According to PBEsol, Au₃GaTe₄ (gold gallium telluride) [I-42m, tetragonal] has a bulk modulus of 61 GPa.
According to PBEsol, Cs3SO4H [P-43m] has a bulk modulus of 22 GPa.
At the PBEsol level, Ti4MgSiC2 [P-6m2] shows a bulk modulus of 129 GPa.
At the PET-OMat-S+D3(BJ) (machine-learned potential) level, CoGa2SSe3 [P1] (remark: not the ground state) shows a bulk modulus of 49 GPa.
According to PBEsol, Pd7Sb [Fm-3m] has a bulk modulus of 193 GPa.
According to r2SCAN, CsBe₄Sb₃ (cesium beryllium antimonide) [P4/mmm, tetragonal] (at the lattice parameters of CsBe₄As₃) has a bulk modulus of 90 GPa.
At the PBEsol level, BaBi2 [C2/m] shows a bulk modulus of 32 GPa.
According to EAM (force field), the Fe-Ni-Co compound FeNiCo₁₆ [C2/m, monoclinic] has a bulk modulus of 174 GPa.